## MgAu2ZnAl (space group P3m1, #156)
GGA-PBEsol results
bulk modulus: 100 GPa

## ordered Hg0.25Zn0.75S0.5Se0.5 (space group Pm, #6)
Stillinger-Weber (force field) results
bulk modulus: 75 GPa

## MgCdZnS3 (space group Imm2, #44)
PET-MAD-S 1.6 (machine-learned potential) results
bulk modulus: 64 GPa

## CaAuAgSiGe (space group C222_1, #20)
PET-MAD-S 1.6 (machine-learned potential) results
bulk modulus: 84 GPa

## CaLuNi2As2 (space group P-3m1)
PET-OMat-S (machine-learned potential) results
bulk modulus: 87 GPa

## Sc2GaAl2N5 (space group R3m)
HSE06 hybrid DFT results
bulk modulus: 243 GPa

## ordered ZrHf1.5Ti0.5O (space group Imm2, #44)
GGA-PBEsol results
bulk modulus: 148 GPa

## TaMoCo6 (space group P4/mmm, #123)
GGA-PBEsol results
bulk modulus: 283 GPa

## Nb2Rh4ZnHg (space group Cmmm)
GGA-PBEsol results
bulk modulus: 229 GPa

## Rb3AgBr2 (space group I4/mmm, #139)
GGA-PBEsol results
bulk modulus: 11 GPa

## Hf2TiZr6Ag3 (space group Cmmm, #65)
GGA-PBEsol results
bulk modulus: 112 GPa

## Au3Zn2 (space group I4/mmm, #139)
GGA-PBEsol results
bulk modulus: 150 GPa

## Au2GeTe3 (space group Imm2)
PET-OMat-S (machine-learned potential) results
bulk modulus: 47 GPa

## CaMg3AsSe2Cl (space group Immm, #71)
PBE0 results
bulk modulus: 50 GPa

## Ca2SeF2 (space group I4/mmm, #139)
GGA-PBEsol results
bulk modulus: 65 GPa

## Ti3Rh2CoAl3 (space group P-62m, #189)
GGA-PBEsol results
bulk modulus: 165 GPa